Simulation summary

DFT-HSE06 predicts that a Ga atom (bonded to 3 As at 2.38 to 2.45 Å; 3.1 Å from the defect's centre; 3.1 Å into the In0.5Ga0.5As from the interface) at an As vacancy (charge +1; 4.8 Å into the In0.5Ga0.5As from the interface) in a stack of Al2O3/In0.5Ga0.5As(001) stack (cation-terminated substrate) (remark: one small model of the interface; the alloy is an ordered stand-in) has a net charge on Ga from ground-state IAO population analysis of 0.26 e. transition-state theory on r2SCAN+rVV10 (no better than guessing on published processes) gives the initial uptake of RuO4 after the inhibitor HCOOH (100 Pa; a full layer wherever it stays) on bare TiN(100) surface relative to an amorphous Si3N4 surface with NH2 and NH densities of 4.3 and 4.3 nm⁻² (precursor at 10 Pa) (remark: this method missed its lab check on sticking probabilities; first steps on ideal surfaces, not a film's selectivity; one patch of a glass that a learned potential made; the slab has a lower form; this approach missed its lab check on selectivity; uptake on Si3N4 may be too low) a log10 of the uptake rate on TiN(100) over that on Si3N4 at 150 °C of 6.1, a log10 of the uptake rate on TiN(100) over that on Si3N4 at 250 °C of 5.6 and a log10 of the uptake rate on TiN(100) over that on Si3N4 at 350 °C of 4.9. PBE0-D3(BJ)//ωB97X-D3(BJ) predicts that the electron-induced heterolytic cleavage SnI4 → SnI3⁺ + I⁻ in the gas phase (remark: not checked against measurements) has a thermochemical threshold at 0 K of 7.00 eV. harmonic transition-state theory on RPBE//rev-vdW-DF2 predicts that the surface reaction TaH* + H* → Ta* + H2* on the Si-terminated TaSi2(10-12) surface (remark: the surface itself rearranges) has a base-10 logarithm of the per-site forward rate constant in s⁻¹ at 200 °C and unit coverages of 2.8, a base-10 logarithm of the per-site forward rate constant in s⁻¹ at 300 °C and unit coverages of 4.5 and a base-10 logarithm of the per-site forward rate constant in s⁻¹ at 400 °C and unit coverages of 5.8.